When the reaction cyclo[C(CHC)CH(O)CHCCCH]* → cyclo[C(CH)CH(O)CHCCCH]* + C* on Ru(10-11) is calculated with rev-vdW-DF2, the transition-state C–C bond length for the bond being broken is 1.77 Å, the abs(ν_imag) at the TS, rigid slab is 240 cm^-1, the q_ads(TS), net Bader charge is -1.98 e and the ΔE_ZPE‡ for the forward reaction is -0.06 eV.